DFT results

formula, symmetry, theory, result
ZnCoSnO₄, "Imma, #74", r²SCAN+U, elastic stiffness C44 86.8 GPa; elastic stiffness C55 72.6 GPa; elastic stiffness C66 47.8 GPa
LaY₄Mg₅, "P4/mmm, #123", r2SCAN, elastic stiffness C11 51.9 GPa; elastic stiffness C12 33.5 GPa; elastic stiffness C13 36.5 GPa; elastic stiffness C33 51.8 GPa; elastic stiffness C44 40.0 GPa; elastic stiffness C66 41.7 GPa
C₄H₄O₅N, "P1̄, #2", r²SCAN+rVV10, elastic stiffness C45 2.4 GPa; elastic stiffness C46 -1.0 GPa; elastic stiffness C56 -1.2 GPa
(C₂H₁₀N₂)(C₄H₂O₄), "P1̄, #2", r²SCAN+rVV10, elastic stiffness C44 6.5 GPa; elastic stiffness C55 12.0 GPa; elastic stiffness C66 15.1 GPa; elastic stiffness C14 -1.7 GPa; elastic stiffness C15 12.8 GPa; elastic stiffness C16 -6.7 GPa
Gd3Pd7P4, C2/m, r2SCAN, elastic stiffness C44 64.4 GPa; elastic stiffness C55 50.1 GPa; elastic stiffness C66 60.8 GPa; elastic stiffness C15 -6.4 GPa; elastic stiffness C25 -3.2 GPa; elastic stiffness C35 5.9 GPa
Y₂ZrGa₂, "P4/mbm, #127", r2SCAN, elastic stiffness C11 128 GPa; elastic stiffness C12 56.1 GPa; elastic stiffness C13 54.7 GPa; elastic stiffness C33 115 GPa; elastic stiffness C44 60.1 GPa; elastic stiffness C66 56.9 GPa
LaFe₂B₂, "I4/mmm, #139", r2SCAN, elastic stiffness C11 228 GPa; elastic stiffness C12 77.8 GPa; elastic stiffness C13 98.5 GPa; elastic stiffness C33 170 GPa; elastic stiffness C44 60.7 GPa; elastic stiffness C66 105 GPa
Sc₄GeAsTe₂, "P2/m, #10", r2SCAN, elastic stiffness C46 14.7 GPa
CaGe, Cmcm, r2SCAN, elastic stiffness C11 105 GPa; elastic stiffness C12 30.4 GPa; elastic stiffness C13 22.6 GPa; elastic stiffness C22 90.7 GPa; elastic stiffness C23 14.6 GPa; elastic stiffness C33 128 GPa
IrNb9S20, P-1, r²SCAN+rVV10, elastic stiffness C24 30.3 GPa; elastic stiffness C25 1.7 GPa; elastic stiffness C26 1.8 GPa; elastic stiffness C34 25.7 GPa; elastic stiffness C35 0.9 GPa; elastic stiffness C36 0.5 GPa
C₉H₁₄O₅, "P2₁, #4", r²SCAN+rVV10, elastic stiffness C11 20.8 GPa; elastic stiffness C12 2.7 GPa; elastic stiffness C13 9.7 GPa; elastic stiffness C22 24.6 GPa; elastic stiffness C23 7.9 GPa; elastic stiffness C33 21.6 GPa
BaMgIn₂Ge, "Imm2, #44", r2SCAN, elastic stiffness C11 87.2 GPa; elastic stiffness C12 21.9 GPa; elastic stiffness C13 29.8 GPa; elastic stiffness C22 63.8 GPa; elastic stiffness C23 32.1 GPa; elastic stiffness C33 70.1 GPa
BaMg₄In, "Cmcm, #63", r2SCAN, elastic stiffness C44 8.6 GPa; elastic stiffness C55 32.4 GPa; elastic stiffness C66 21.7 GPa
V₃(PO₄)₂, "P2₁/c, #14", r²SCAN+U, elastic stiffness C11 196 GPa; elastic stiffness C12 84.1 GPa; elastic stiffness C13 83.1 GPa; elastic stiffness C22 98.5 GPa; elastic stiffness C23 26.4 GPa; elastic stiffness C33 81.0 GPa
MnInZrSe₃, "Cmcm, #63", r2SCAN, elastic stiffness C44 7.6 GPa; elastic stiffness C55 22.3 GPa; elastic stiffness C66 20.3 GPa
Fe₃(PO₄)₂·8H₂O, "C2/m, #12", r²SCAN+U+rVV10, elastic stiffness C44 27.7 GPa; elastic stiffness C55 42.7 GPa; elastic stiffness C66 18.9 GPa; elastic stiffness C15 10.4 GPa; elastic stiffness C25 -0.1 GPa; elastic stiffness C35 2.8 GPa
Lu₇Ni₂Te₂, "Imm2, #44", r2SCAN, elastic stiffness C11 119 GPa; elastic stiffness C12 48.9 GPa; elastic stiffness C13 47.0 GPa; elastic stiffness C22 124 GPa; elastic stiffness C23 47.9 GPa; elastic stiffness C33 95.3 GPa
CaS3O10, P21/c, r2SCAN, elastic stiffness C11 61.4 GPa; elastic stiffness C12 22.9 GPa; elastic stiffness C13 10.1 GPa; elastic stiffness C22 55.7 GPa; elastic stiffness C23 22.3 GPa; elastic stiffness C33 55.5 GPa
CaAu2GaAl, P4/nmm, r2SCAN, elastic stiffness C11 122 GPa; elastic stiffness C12 51.2 GPa; elastic stiffness C13 76.2 GPa; elastic stiffness C33 124 GPa; elastic stiffness C44 25.1 GPa; elastic stiffness C66 19.8 GPa
Ag(XeF₂)₂(PF₆), "I4/mcm, #140", r²SCAN+rVV10, elastic stiffness C11 41.0 GPa; elastic stiffness C12 30.8 GPa; elastic stiffness C13 34.1 GPa; elastic stiffness C33 59.4 GPa; elastic stiffness C44 21.4 GPa; elastic stiffness C66 22.1 GPa
Sc2Ru3Zn, R-3m, r2SCAN, elastic stiffness C11 259 GPa; elastic stiffness C12 160 GPa; elastic stiffness C13 98.3 GPa; elastic stiffness C33 253 GPa; elastic stiffness C44 44.6 GPa; elastic stiffness C14 15.5 GPa
Hf6CoCu, I4/mmm, r2SCAN, elastic stiffness C11 196 GPa; elastic stiffness C12 85.2 GPa; elastic stiffness C13 87.0 GPa; elastic stiffness C33 169 GPa; elastic stiffness C44 75.5 GPa; elastic stiffness C66 73.8 GPa
Sr₅Al₂Bi, "I4/mcm, #140", r2SCAN, elastic stiffness C11 48.3 GPa; elastic stiffness C12 13.8 GPa; elastic stiffness C13 19.2 GPa; elastic stiffness C33 33.1 GPa; elastic stiffness C44 20.8 GPa; elastic stiffness C66 21.6 GPa
ScGa₇N₈, "Cm, #8", r2SCAN, elastic stiffness C44 95.3 GPa; elastic stiffness C55 85.1 GPa; elastic stiffness C66 86.1 GPa; elastic stiffness C15 -1.3 GPa; elastic stiffness C25 2.7 GPa; elastic stiffness C35 -0.7 GPa
Sr₃VSi₂O₈, "P3̄m1, #164", r²SCAN+U, elastic stiffness C11 191 GPa; elastic stiffness C12 63.9 GPa; elastic stiffness C13 56.9 GPa; elastic stiffness C33 260 GPa; elastic stiffness C44 62.5 GPa; elastic stiffness C14 -18.0 GPa
CuP₂O₆, "C2/c, #15", r2SCAN, elastic stiffness C44 17.3 GPa; elastic stiffness C55 21.6 GPa; elastic stiffness C66 38.6 GPa; elastic stiffness C15 20.8 GPa; elastic stiffness C25 -11.9 GPa; elastic stiffness C35 -5.0 GPa
Bi₂CoTiO₆, "R3, #146", r²SCAN+U, elastic stiffness C11 207 GPa; elastic stiffness C12 126 GPa; elastic stiffness C13 46.3 GPa; elastic stiffness C33 133 GPa; elastic stiffness C44 36.1 GPa; elastic stiffness C14 22.1 GPa
wurtz-stannite Cu₂MnSiSe₄, -, r2SCAN, elastic stiffness C44 21.6 GPa; elastic stiffness C55 21.6 GPa; elastic stiffness C66 22.7 GPa
Pt₆Si₅, "P2₁/m, #11", r2SCAN, elastic stiffness C46 8.6 GPa
Pd₄Cu₅Al, "P1̄, #2", r2SCAN, elastic stiffness C45 1.3 GPa; elastic stiffness C46 14.4 GPa; elastic stiffness C56 24.7 GPa
SrPd₃Al₅, "Cmcm, #63", r2SCAN, elastic stiffness C11 145 GPa; elastic stiffness C12 64.0 GPa; elastic stiffness C13 74.2 GPa; elastic stiffness C22 198 GPa; elastic stiffness C23 49.2 GPa; elastic stiffness C33 142 GPa
Ti₂Co₂Zn, "P4/mbm, #127", r2SCAN, elastic stiffness C11 217 GPa; elastic stiffness C12 124 GPa; elastic stiffness C13 98.8 GPa; elastic stiffness C33 206 GPa; elastic stiffness C44 52.9 GPa; elastic stiffness C66 72.3 GPa